2H-AlN, substitutional Zr on the Al site complexed with substitutional Ti on the Al site
functional: HSE06
ε(−/2−) − Ev: 5.51 eV
Ec − ε(−/2−): 0.09 eV

Ba4Sn3O10 (I4/mmm), Cl on O's site, site 4e at 0 0 0.21
functional: HSE06
ε(+/0) − Ev: 3.11 eV
Ec − ε(+/0): 0.01 eV

WO3 (P-421m), Sb on W's site
functional: r2SCAN with HSE06 band edges
remark: The perfect crystal gains by a distortion that a defect or a carrier set off in another calculation, so it is probably unstable at 0 K, and these numbers are for the undistorted form
ε(0/−) − Ev: 0.70 eV
Ec − ε(0/−): 1.78 eV

α-Al2O3, Cu at an interstitial site complexed with substitutional Ca on the Al site
functional: r2SCAN
remark: Ca_Al–Cu_i(+3) may not be converged
ε(3+/2+) − Ev: -0.37 eV

inverse spinel Ga2MgO4 (Imma), O interstitial
functional: r2SCAN with HSE06 band edges
remark: further charges may be stable
ε(+/0) − Ev: 1.26 eV
Ec − ε(+/0): 3.29 eV
ε(0/2−) − Ev: 3.71 eV
Ec − ε(0/2−): 0.84 eV

Zn3InGaO6 (R3m), Zn vacancy, site 3a at 0 0 0.12
functional: DD-RSH-CAM
ε(4+/3+) − Ev: 0.98 eV
Ec − ε(4+/3+): 3.23 eV
ε(3+/2+) − Ev: 1.32 eV
Ec − ε(3+/2+): 2.88 eV
ε(2+/+) − Ev: 1.57 eV
Ec − ε(2+/+): 2.64 eV

ZrKCsS3 (C2/c), substitutional Ba on the K site
functional: r2SCAN+rVV10 with HSE06 band edges
remark: further charges may be stable
ε(+/0) − Ev: 2.30 eV
Ec − ε(+/0): 0.70 eV

AlInSb2 (P-4m2), Sb interstitial
functional: HSE06
remark: further charges may be stable
ε(3+/+) − Ev: 0.04 eV
Ec − ε(3+/+): 1.22 eV
ε(+/0) − Ev: 0.58 eV
Ec − ε(+/0): 0.68 eV
ε(0/−) − Ev: 0.75 eV
Ec − ε(0/−): 0.51 eV